DFT results

Formula  Space group  Theory  Mean atomic volume [A^3/atom]
NbNi2Al  P4/mmm  rSCAN  12.8